| formula | symmetry | case | functional | remark | result |
|---|---|---|---|---|---|
| BiSbSeTe2 | - | Cl substituting for Se in a sheet, 1 in 4 | DFT-PBE | - | lattice constant a 4.369 Å; lattice constant b 7.475 Å; height between the outermost atoms 7.103 Å; mean distance from the doped site to its 6 nearest neighbours 3.155 Å; change in area per atom 2.654 % |
| HfTiGe2O8 | P-1 | - | DFT-PBEsol | - | energy of formation -2.53 eV/atom |
| BaAl$_{5}$O$_{9}$ | P6$_{3}$/mmc | - | DFT-PBEsol | doubtful: it includes the strain energy of another functional's geometry | energy of formation -3.04 eV/atom |
| Rb2TeS | P3 | Br substituting for Te (site 3 of 3), 1 in 9 | DFT (LDA) | doubtful: it includes the strain energy of another functional's geometry | substitution energy -1.92 eV |
| fcc iridium(001) | Fm$\bar{3}$m | 15.3 Å thick layer | SevenNet-l3i5 (machine-learned potential) | - | surface energy 2.70 J/m2 |
| BaPtSb(11$\bar{2}$0) | P$\bar{6}$m2 | 6.9 Å thick layer | DFT-PBE | - | density of states within about 0.2 eV of the Fermi level 1.020 states/eV per atom |
| GaAlSb$_{2}$ | R3m | neutral vacancy on the antimony sublattice (V$_\text{Sb}$) (next to 3 Al and 1 Ga), 28-atom supercell | HSEsol | - | net spin moment of the cell 1 μB; largest spin moment on one atom 0.155 μB |
| trigonal Te | P3121 | Se substituting for Te, 1 in 27 | r2SCAN+D3(BJ) | - | theoretical gap between filled and empty levels 0.072 eV |